With r2SCAN+rVV10, we obtain for the ligand transfer F* + HBr → Br* + HF, which hands Br to a top La atom (originally bonded to 9 F) on LaF3(0001) (1.33 nm² cell) a change in zero-point energy from the adsorbed state to the transition state of 0.04 eV, a zero-point energy correction to the transition-state energy, relative to the separated reactants of 0.07 eV, a zero-point correction to the adsorption energy before reaction of 0.03 eV and a reaction ZPE change, ΔZPE_rxn (separated products minus separated reactants) of 0.06 eV.